Calculated properties

When a dilute Dy solute in Hf6N5 (C2/m) is calculated with DFT-r2SCAN, the heat of solution of Dy on Hf's site is -0.40 eV, the heat of solution of Dy on Hf's site at saturation is 0.33 eV and the change of volume by one atom of Dy on Hf's site is 4.9 Å³.